Computed values

rev-vdW-DF2 run on InSbSe3 (R3m, no. 160) finished: theoretical minimum vertical gap of the isolated monolayer minus its band gap = 0.69 eV, monolayer ionization potential = 5.41 eV, work function difference ΔΦ between the two faces of a free-standing layer = 0.88 eV, theoretical ΔEg (free-standing 1L − bulk) = -0.17 eV, net sheet magnetisation of a free-standing layer = 0 μB per nm²